Computed values

1. rhombohedral Cr2FeCoO6 (space group #146): PBEsol+U maximum atom-resolved spin moment 4.314 μB
2. monoclinic WMoSSe3 (space group #8): optB88-vdW calculated bandgap energy 0.9 eV
3. tetragonal RhPt (space group #123): PBEsol V/N 14 A^3/atom
4. orthorhombic ordered NiGe0.5Si0.5 (space group #25), (110) face, 4.6 Å film: PBEsol (remark: doubtful: it includes the strain energy of another functional's geometry) γ_surf 1.2 J/m2